Crystal & Symmetry & Method & Remark & B/G & Longitudinal wave velocity [km s⁻¹] & Shear sound velocity [km s⁻¹] & Average sound speed v_avg [km s⁻¹] & θ_D [K] & Amorphous limit of the lattice thermal conductivity [W/m-K] \\
\hline
BaPtIrO6 & P312 & r2SCAN & - & 2.85 & 4.43 & 2.17 & 2.43 & 292 & 0.79 \\
La-Ag-Ga compound LaAgGa & Imm2 & r2SCAN & metallic, and in good metals electrons carry most of the heat & 2.26 & 3.75 & 1.98 & 2.21 & 229 & 0.52 \\
strontium indium germanide Sr₅InGe₂ & I4/mcm & r2SCAN & metallic, and in good metals electrons carry most of the heat & 1.50 & 3.70 & 2.20 & 2.43 & 221 & 0.42 \\
lanthanum nickel iridium arsenide La₂NiIr₄As₃ & P4̄m2 & r2SCAN & metallic, and in good metals electrons carry most of the heat & 2.40 & 4.69 & 2.43 & 2.72 & 308 & 0.77 \\
KVOF3 & C2/m & r2SCAN+U & - & 1.68 & 4.59 & 2.65 & 2.94 & 356 & 0.91 \\
Ni3CrS4 & P-43m & r2SCAN & metallic, and in good metals electrons carry most of the heat & 2.50 & 4.62 & 2.36 & 2.64 & 304 & 0.78 \\
Ca-Zr-Bi compound CaZrBi & P4/nmm & r2SCAN+rVV10 & metallic, and in good metals electrons carry most of the heat & 1.70 & 3.98 & 2.28 & 2.54 & 250 & 0.52 \\
Sr-Ni-Ga-Sn compound Sr₂Ni₄Ga₃Sn & P4̄m2 & r2SCAN & metallic, and in good metals electrons carry most of the heat & 2.72 & 4.36 & 2.16 & 2.43 & 274 & 0.69 \\
Ta-W-Ru compound Ta₆W₃Ru & P2₁/m & r2SCAN & metallic, and in good metals electrons carry most of the heat & 2.85 & 4.62 & 2.26 & 2.54 & 295 & 0.78 \\
Co₂Ge₃O₈ & C2/m & r2SCAN+U & - & 2.84 & 6.62 & 3.24 & 3.64 & 496 & 1.5 \\
Cr2Mn21C6 & P1 & r2SCAN & metallic, and in good metals electrons carry most of the heat & 1.29 & 5.99 & 3.70 & 4.08 & 553 & 1.5 \\
K₂Sn(OH)₆ & R3̄ & r2SCAN & - & 2.29 & 4.39 & 2.31 & 2.58 & 352 & 1.1 \\
(NH4)2HPO4 & P21/c & r2SCAN+rVV10 & - & 1.79 & 4.74 & 2.68 & 2.98 & 442 & 1.4 \\
lanthanum cobalt manganese oxide La₄Co₃MnO₁₂ & P1̄ & r2SCAN+U & - & 2.19 & 6.14 & 3.27 & 3.65 & 479 & 1.4 \\
In₂(C₂O₄)(SeO₃)₂·4H₂O & P1̄ & r2SCAN+rVV10 & - & 1.99 & 3.55 & 1.95 & 2.17 & 295 & 0.86 \\
calcium manganese antimonide Ca₂MnSb₂ & Cmc2₁ & r2SCAN+rVV10 & - & 1.75 & 3.99 & 2.27 & 2.52 & 245 & 0.51 \\